DFT results

Formula & Symmetry & Theory & Theoretical E$_g$ [eV] \\
\hline
HgZnO$_2$ & C2/c & DD-r²SCANH & 2.77 \\